Calculated properties

At the r2SCAN meta-GGA level, Cu2ZnF8 (space group No. 124) shows a net moment of 0.0 μB/atom.

According to r2SCAN meta-GGA, Ba2Ag(PO4)2 (space group No. 12) has a net moment of 0.0 μB/atom.

At the r2SCAN meta-GGA level, CsNa4Hg3F12 (space group Im-3) shows a net moment of 0.1 μB/atom.

According to r2SCAN+rVV10, Li3CeU3Se8 (space group No. 166) has a net moment of 0.6 μB/atom.

At the r2SCAN+U level, NiGeAsO6 (space group No. 163) shows a net moment of 0.3 μB/atom.

At the r2SCAN meta-GGA level, VNiRhPt (space group No. 119) shows a net moment of 0.0 μB/atom.

According to r2SCAN meta-GGA, AgPt(SO4)2 (space group No. 12) has a net moment of 0.0 μB/atom.

At the r2SCAN+U+rVV10 level, Cs2MgMnBr6 (space group No. 166) shows a net moment of 0.0 μB/atom.

According to r2SCAN+U+rVV10, KCo2PdCl8 (space group No. 2) has a net moment of 0.4 μB/atom.

At the r2SCAN+U level, Rb2PbCuF6 (space group No. 87) shows a net moment of 0.0 μB/atom.

According to r2SCAN+U, Sr3NiIrO6 (space group No. 167) has a net moment of 0.1 μB/atom.

At the r2SCAN meta-GGA level, NiPd5 (space group P-62m) shows a net moment of 0.4 μB/atom.

According to r2SCAN+rVV10, MnZrSe4 (space group No. 10) has a net moment of 0.0 μB/atom.

At the r2SCAN meta-GGA level, RbRa4F10 (space group No. 139) shows a net moment of 0.1 μB/atom.

At the r2SCAN meta-GGA level, ScNi3Si2 (space group No. 191) shows a net moment of 0.1 μB/atom.

According to r2SCAN meta-GGA, YZr2Ti2 (space group No. 127) has a net moment of 0.0 μB/atom.

At the r2SCAN meta-GGA level, V4SiSe8 (space group No. 216) shows a net moment of 0.0 μB/atom.

According to r2SCAN+rVV10, Rb2Bi2USe6 (space group C2/m) has a net moment of 0.0 μB/atom.

According to r2SCAN+U+rVV10, FrFe2Cl8 (space group No. 12) has a net moment of 0.0 μB/atom.

At the r2SCAN+U level, Na4CoCr3O8 (space group No. 12) shows a net moment of 0.2 μB/atom.

According to r2SCAN meta-GGA, MgV4S8 (space group No. 166) has a net moment of 0.0 μB/atom.

At the r2SCAN meta-GGA level, NiRhZnIn (space group No. 216) shows a net moment of 0.1 μB/atom.

At the r2SCAN meta-GGA level, RhPd9Cu2 (space group P4/mmm) shows a net moment of 0.3 μB/atom.

According to r2SCAN meta-GGA, Mo4Ru (space group C2/m) has a net moment of 0.0 μB/atom.

At the r2SCAN meta-GGA level, V4Co2Si5 (space group Ibam) shows a net moment of 0.0 μB/atom.

According to r2SCAN meta-GGA, CoNiCuGa (space group No. 216) has a net moment of 0.0 μB/atom.

According to r2SCAN meta-GGA, RbIrO3 (space group No. 63) has a net moment of 0.0 μB/atom.

At the r2SCAN meta-GGA level, Hf4FeCo3 (space group No. 139) shows a net moment of 0.4 μB/atom.

At the r2SCAN+rVV10 level, Pb2Cu2Cl7 (space group No. 12) shows a net moment of 0.1 μB/atom.

According to r2SCAN meta-GGA, Cu2Cr3TaS8 (space group Pmna) has a net moment of 0.0 μB/atom.

At the r2SCAN meta-GGA level, YV2Co2 (space group No. 139) shows a net moment of 0.0 μB/atom.

At the r2SCAN meta-GGA level, V6Mn5Ge (space group No. 71) shows a net moment of 0.0 μB/atom.